Simulation summary

Within r2SCAN on r2SCAN+rVV10 geometries, a freestanding (-111)-oriented monoclinic Hf0.5Zr0.5O2 (P21/c) thin film with a thickness of 6 cation layers (Hf and Zr in alternate planes, bare, doped with 1 Sr for Hf and 1 O vacancy per 44 Å² cell, dopants in the second cation layer) (remark: not checked against measurements; includes a move of the O vacancy to the surface) is found to have a solution energy (taking up rock-salt SrO and giving off monoclinic HfO2) of 0.901 eV per Sr and a change on doping in the vacuum-level step (face near the dopants minus far face) of -0.62 eV.